When Cd2ZnS2Se (P3m1) is calculated with PBE, the unit cell dimension a is 4.137 angstrom and the c is 10.15 angstrom.
When a (100)-oriented surface of CuPd3 (I4/mmm) (5.7 Å thick film) is calculated with MEAM (force field), the γ_surf is 1.66 J/m^2.
When ordered CaSe0.5S0.5 (P4/mmm) is calculated with PBEsol, the bulk modulus K is 57 GPa.
When YScAl2O6 (R3) is calculated with MACE-MPA-0+D3(BJ) (machine-learned potential), the volume per atom is 10.7 Å³ per atom.